DFT results

Crystal, Symmetry, Method, Remark, Energy of mixing from Ta2NbCN2 and Ta2VCN2 in the P3m1 structure [meV/atom]
Ta4NbVC2N4, "P3m1, No. 156", MACE-MPA-0 (machine-learned potential), doubtful: the cell and its end members may not have kept one structure, 5.144